Simulation summary

[PBEsol] Ca3In3Sn2 (Cmcm), (001) surface, 16.3 Å film: surface energy per unit area = 0.60 J/m²
[r2SCAN+D4] K2Hg2AsSb (P3m1), (11-20) surface, 9.3 Å film: surface energy per unit area = 0.39 J/m²
[PET-OMat-S (machine-learned potential)] wurtzite-derived Mg2SbN3 (Cmc21), (110) surface, 10.2 Å film: surface energy per unit area = 1.50 J/m²
[HSE06] tetragonal Ni3Rh (I4/mmm), (100) face, 5.3 Å thick (remark: doubtful: it includes the strain energy of another functional's geometry): surface energy per unit area = 1.71 J/m²
[LDA] cubic AsFe3 (Pm-3m), (111) face, 6.2 Å thick: surface energy per unit area = 1.69 J/m²
[HSE06] Ti3MoAl2 (P-3m1), (10-10) surface, 11.6 Å film (remark: doubtful: it includes the strain energy of another functional's geometry): surface energy per unit area = 2.52 J/m²
[optB86b-vdW] triclinic Ca2CrN3 (P-1), (100) face, 4.7 Å thick (remark: doubtful: it includes the strain energy of another functional's geometry): surface energy per unit area = 1.12 J/m²
[MS-B86bl] tetragonal AgCd2GaO4 (I-42m), (100) face, 12.8 Å thick (remark: doubtful: it includes the strain energy of another functional's geometry): surface energy per unit area = 0.94 J/m²